monoclinic HfO2 (space group P21/c), Ag on Hf's site, net spin 1 μB at charge -2 and 0 μB at charge -3; r2SCAN (remark: the host also self-traps holes; from an extrapolated curve; such barriers missed their lab check, and real ones can be far lower); classical thermal barrier for hole capture from the 1D configuration-coordinate model, starting charge state -3: 1.00 eV